First-principles data

At the DFT-r2SCAN level, ordered Ba1.5Sr0.5Ag [C2/m, No. 12] shows a formation energy of -0.17 eV/atom.

According to r2SCAN+rVV10, BaCu2Te2 [Pnma, No. 62] has a formation energy of -0.87 eV/atom.

According to DFT-r2SCAN, Y3Co4Ni2 [P-6m2, No. 187] has a formation energy of -0.16 eV/atom.

According to DFT-r2SCAN, Sr2Au3InAl4 [P-4m2, No. 115] has a formation energy of -0.62 eV/atom.

According to DFT-r2SCAN, MnPtSi [P-6m2] has a formation energy of -0.59 eV/atom.

At the DFT-r2SCAN level, Ho3Ag3Ga8 [Immm, No. 71] shows a formation energy of -0.50 eV/atom.

According to r2SCAN+U, NaZnVCl6 [P-31c, No. 163] has a formation energy of -1.57 eV/atom.

At the DFT-r2SCAN level, Y2Ir3AuGe4 [P-4m2, No. 115] shows a formation energy of -0.71 eV/atom.

At the DFT-r2SCAN level, Sr2AgFe2N3 [C2/c] shows a formation energy of -0.55 eV/atom.

At the r2SCAN+U level, Fr2UF8 [I4/mmm] shows a formation energy of -3.33 eV/atom.

According to r2SCAN+rVV10, Fr6RaCl8 [Fm-3m, No. 225] has a formation energy of -2.33 eV/atom.

At the r2SCAN+rVV10 level, In3SbSe2 [I4/mmm, No. 139] shows a formation energy of -0.44 eV/atom.

According to DFT-r2SCAN, Cs4Y2O4(O2) [C2/m, No. 12] has a formation energy of -2.23 eV/atom.

At the DFT-r2SCAN level, Chevrel-phase MgMo3Se4 [P-1, No. 2] shows a formation energy of -0.79 eV/atom.

At the DFT-r2SCAN level, Pd5Pt2Al [Pbam, No. 55] shows a formation energy of -0.36 eV/atom.

According to DFT-r2SCAN, CaAg2F8 [C2/c, No. 15] has a formation energy of -1.99 eV/atom.

According to r2SCAN+rVV10, Cs3RbAg2Sb2 [Pm, No. 6] has a formation energy of -0.49 eV/atom.

According to DFT-r2SCAN, Bi6TiV2O16 [C2, No. 5] has a formation energy of -1.96 eV/atom.

According to DFT-r2SCAN, Li2PuMo2O10 [P-1, No. 2] has a formation energy of -2.37 eV/atom.

According to r2SCAN+rVV10, CuNpBr6 [C2, No. 5] has a formation energy of -1.13 eV/atom.

At the r2SCAN+rVV10 level, BaLaAuSe3 [P21/m, No. 11] shows a formation energy of -1.77 eV/atom.

According to DFT-r2SCAN, Y6ZnSn2 [P-62m, No. 189] has a formation energy of -0.59 eV/atom.

At the DFT-r2SCAN level, Cs2B6H6 [Fm-3m, No. 225] shows a formation energy of -0.37 eV/atom.

According to DFT-r2SCAN, Sc2TiPd5 [Pbam] has a formation energy of -0.81 eV/atom.